HISS run on tetragonal NaCd2InS4 (I-42m), (100) surface plane, 15.1 Å thick film (remark: doubtful: it includes the strain energy of another functional's geometry) finished: E_surf = 0.61 J m⁻²